Computed values

Crystal  Space group  Case  expt.  Theory  Remark  Result
γ-InSe  R3m  interstitial As  -  HSE06  -  dNN(As–Se) at q = +1 2.45 Å; dNN(As–In) at q = 0 2.53 Å; dNN(As–In) at q = -1 2.51 Å
H₂S(ads) on a-SiO₂, Si-CH₃ site density 4.1 /nm²  -  associative (non-dissociative) adsorption at 0.69 nm⁻²  -  HSE06-D3//r2SCAN+rVV10  not checked against measurements; one small patch, and a learned potential made the glass  E_slab+ads − E_slab − E_ads,free -0.44 eV
C₂H₆ on an unpassivated Si(100) wafer surface, p(2×2) with buckled dimers  -  associative (non-dissociative) adsorption at 0.85 nm⁻²  -  rev-vdW-DF2//r2SCAN+rVV10  the same calculation in r2SCAN+rVV10 missed its lab check  E_slab+ads − E_slab − E_ads,free -0.28 eV
an isolated pair of neutral Al and Ga atoms  -  lowest electronic state found, relative to the separate atoms  -  scalar-relativistic ωB97M-V  not checked against measurements  pair potential V(r) at r = 1.1 Å 42.16 eV; pair potential V(r) at r = 1.2 Å 28.62 eV; pair potential V(r) at r = 1.3 Å 19.62 eV; pair potential V(r) at r = 1.4 Å 13.38 eV; pair potential V(r) at r = 1.5 Å 8.932 eV; pair potential V(r) at r = 1.6 Å 5.737 eV
amorphous In-Ga-Zn-O (In:Ga:Zn = 5:1:6)  -  O atom (bonded to 2 In and 2 Zn; 3.57 Å from the defect) at an O vacancy (charge 0; the missing O was bonded to 2 In and 1 Ga; nearest metals Ga at 1.5 Å, In at 1.8 Å, Zn at 3.2 Å, In at 3.3 Å and Zn at 3.4 Å)  -  r2SCAN  not checked against measurements; a learned potential made the glass; includes a lasting rearrangement of the glass; with the core hole its sign may differ  O 1s XPS binding energy shift (initial-state approximation) referenced to the mean of all O sites in the defect-free film -0.26 eV; change in the atom's initial-state O 1s binding energy on introducing the defect -0.29 eV
SiH₂I₂ adsorbed on Cl-terminated Ge(100)-(2×1) with one Cl per dimer atom  -  associative (non-dissociative) adsorption at 0.78 nm⁻²  -  r2SCAN+rVV10  not checked against measurements; at best metastable, as a reacted form is lower in r2SCAN+rVV10  E_slab+ads − E_slab − E_ads,free -0.32 eV
N_O defect in amorphous InGaZnO₄  -  first shell of the O site before the defect is introduced: Zn at 1.91 Å, In at 2.16, 2.16 and 2.29 Å  -  HSE06  a learned potential made the glass; not checked against measurements, and a related check on crystals missed; a single hole may be bound too weakly; one site in one model  correlation energy U including structural relaxation 0.33 eV
unsupported 5-cation-layer (111) slab cleaved from ferroelectric o-Hf₀.₅Zr₀.₅O₂ (Pca21)  -  c is the polar axis, cation planes alternate between Hf and Zr, in-plane strain +1.5% (biaxial), nothing adsorbed  -  r2SCAN+rVV10  not checked against measurements  effective coordination number (ECoN) of cation layer 1 from the positive polar face 5.5; effective coordination number (ECoN) of cation layer 2 from the positive polar face 6.6; effective coordination number (ECoN) of cation layer 3 from the positive polar face 6.5; effective coordination number (ECoN) of cation layer 4 from the positive polar face 6.6; effective coordination number (ECoN) of cation layer 5 from the positive polar face 5.6
interfacial Ag at coincident Cu(111)/w-AlN(0001) (Al-terminated)  -  solute occupying an Cu site 3.2 Å from the interface plane, one per 0.72 nm², surface cells matched 13:9, rotated by 13.9°, AlN strained -2.2% and -2.2%  -  r2SCAN  not checked against measurements; an idealized interface, with no sites tried inside the AlN  impurity segregation energy with respect to the substitutional position in bulk Cu (negative = attractive) -0.11 eV
clean TiN(100) with adsorbed C₂H₂  -  associative (non-dissociative) adsorption at 0.86 nm⁻²  -  r2SCAN+rVV10  this method missed its lab check  E_slab+ads − E_slab − E_ads,free -0.97 eV
N(CH₃)₂ adlayer on the Al-terminated Al₃Ti(110) surface  -  slab cell with a surface area of 1.4 nm²  -  optB88-vdW//rev-vdW-DF2  not checked against measurements  E_f/adsorbate (mean) at 5.7 per nm², gas references CH₄, NH₃ and H₂ 1.24 eV; E_f/adsorbate (mean) at 6.4 per nm², gas references CH₄, NH₃ and H₂ 1.51 eV
Ir  Fm-3m  B step (close-packed, with a triangular microfacet) on the (111) surface, unreconstructed, one layer high, from the vicinal (775) surface with terraces 14.9 Å wide, mean over the Ir atoms with 9 neighbours within 3.25 Å  -  PBEsol  -  displacement Δz from the ideal bulk site along the outward normal of the vicinal surface -0.07 Å; average bond length change relative to bulk -0.9 %; centroid of the occupied d-projected DOS with respect to EF -3.20 eV
Ni₂Si  No. 62  (101)-oriented surface, outer planes as cut: Ni/Ni/Si/Ni at depths of 0.0/0.1/0.3/0.6 Å, axes: 5.0 × 3.7 × 7.0 Å  Ni2Si (Pnma): work function = 4.94 eV  r2SCAN+rVV10//rev-vdW-DF2  not checked against measurements  work function φ 4.73 eV
YMgIn  No. 189  r2SCAN lattice parameters and atomic positions  -  r2SCAN with spin–orbit coupling  -  mean Fermi velocity vF 4.71 ×10⁵ m/s
the gas-phase dissociative electron attachment e⁻ + Sn(OMe) → Sn⁻ + OCH3  -  -  -  r2SCAN-D4//ωB97X-D3(BJ)  not checked against measurements  thermodynamic threshold energy at 0 K 1.69 eV
dissociation of adsorbed CH₃CCH₂ into CH₃CCH* and H* on Al-terminated θ-CuAl₂(001)  -  -  -  RPBE//rev-vdW-DF2  -  activation energy from the adsorbed reactant 1.15 eV